Within HSE06, Ir_Al in AlN (charge -1, spin 3/2, about C3v symmetry, nucleus: Al with 4 N at 1.85 to 1.90 Å, 3.2 Å from the atom with the most spin, mean of 3 alike) is found to have an aluminum-27 nuclear quadrupole coupling eQV_zz/h of -2.91 MHz, a η_Q of 0.42, a local spin population from Voronoi analysis of 0.011 electrons, a site-projected net spin of s character (PAW sphere) of 0.001 electrons, a p-projected spin magnetization within the atom's PAW sphere of 0.001 electrons and a N_d↑ − N_d↓ in the atom's PAW sphere of 0.003 electrons.

Within PBEsol on HSE06 geometries, the C_Al–Mg_Al pair in alpha-Al2O3 (charge +1, spin 1/2, about C1 symmetry, nucleus: Al with 6 O at 1.86 to 1.96 Å, 1.91 Å from the atom with the most spin) is found to have an aluminum-27 nuclear quadrupole coupling eQV_zz/h of 2.18 MHz and a local spin population from Voronoi analysis of -0.004 electrons.